DFT results

amorphous InGaZnO4 (cooled at 3 K/ps), O atom (bonded to 2 In and 2 Zn; 2.98 Å from the defect) at an O vacancy holding two H (charge 0; as two H on metals; the missing O was bonded to 2 In, 1 Ga and 1 Zn; nearest metals Ga at 1.7 Å, Zn at 2.0 Å, In at 2.2 Å, In at 2.6 Å and Zn at 3.3 Å)
functional: r2SCAN meta-GGA
remark: such values missed their lab check; a learned potential made the glass
¹⁷O quadrupole coupling constant (C_Q): -1.74 MHz
η_Q: 0.74